Calculated properties

According to r2SCAN+rVV10, PaTcP (No. 194) has a formation enthalpy of -0.84 eV per atom.